DFT results

CsCl-type ruthenium aluminide, Rh_Ru center, 1 of 16 replaced by HSE06 → density of electronic states g(E) within roughly 0.4 eV on either side of the Fermi level 0.564 states/eV per atom
TaMoN in P4/nmm by v2-sregTM → density of electronic states g(E) within roughly 0.4 eV on either side of the Fermi level 0.273 states/eV per atom
LaAuGa2 in #12 by r2SCAN → density of electronic states g(E) within roughly 0.4 eV on either side of the Fermi level 0.429 states/eV per atom
Fe2Pd6Au in #69 by PBEsol → density of electronic states g(E) within roughly 0.4 eV on either side of the Fermi level 0.825 states/eV per atom, degree of spin polarisation around E_F -45.85 %, maximum site-projected spin moment 3.214 μB
Rh2ZnGe in #123 by r²SCAN-L → density of electronic states g(E) within roughly 0.4 eV on either side of the Fermi level 0.414 states/eV per atom
Co4PtNi15 in #123, Ga_Co center (site 1 of 2), dopant: Ga, 25% by vdW-DF-C09 → density of electronic states g(E) within roughly 0.4 eV on either side of the Fermi level 1.350 states/eV per atom, degree of spin polarisation around E_F -56.34 %, total magnetic moment per cell 13.22 μB, maximum site-projected spin moment 1.638 μB
V12MoW in #2 by LDA → density of electronic states g(E) within roughly 0.4 eV on either side of the Fermi level 1.439 states/eV per atom
Mn3Ge in Pm-3n by r2SCAN → density of electronic states g(E) within roughly 0.4 eV on either side of the Fermi level 0.584 states/eV per atom, degree of spin polarisation around E_F -47.98 %, maximum site-projected spin moment 3.701 μB [measured: Mn3Ge (D0_19, P63/mmc): ordered moment = 2.4 μB (for Mn, 77 K, composition Mn3.4Ge)]
Co2NiB in #5, Pd_Ni center, 1 of 8 replaced by HSE06 → density of electronic states g(E) within roughly 0.4 eV on either side of the Fermi level 0.235 states/eV per atom, degree of spin polarisation around E_F -12.28 %, total magnetic moment per cell 31.51 μB, maximum site-projected spin moment 2.123 μB
Ta13Nb3 in #38, neutral V_Ta center (site 5 of 7), 32-atom supercell by PBEsol (remark: doubtful) → density of electronic states g(E) within roughly 0.4 eV on either side of the Fermi level 1.212 states/eV per atom
Ti4Al3 in Cmmm, neutral Al vacancy, 28-atom cell by MS1 → density of electronic states g(E) within roughly 0.4 eV on either side of the Fermi level 0.714 states/eV per atom
Y5Ge6 in Cmmm, Sn substituting for Ge (9-fold site), 1 in 18 by r2SCAN → density of electronic states g(E) within roughly 0.4 eV on either side of the Fermi level 0.417 states/eV per atom
YScSe2 in #123, P_Se center (next to 2 Sc and 4 Y), 1 of 16 replaced by PBEsol → density of electronic states g(E) within roughly 0.4 eV on either side of the Fermi level 0.571 states/eV per atom
Sc2Pt3Al in #166 by HSE03 → density of electronic states g(E) within roughly 0.4 eV on either side of the Fermi level 0.411 states/eV per atom
NbRhNi4 in #216, Co_Rh center, 1 of 4 replaced by LDA → density of electronic states g(E) within roughly 0.4 eV on either side of the Fermi level 1.242 states/eV per atom, degree of spin polarisation around E_F -14.23 %, total magnetic moment per cell 2.502 μB, maximum site-projected spin moment 1.345 μB
VNi2Al3 in P4/mmm, neutral N interstitial, 24-atom cell by r2SCAN → density of electronic states g(E) within roughly 0.4 eV on either side of the Fermi level 0.460 states/eV per atom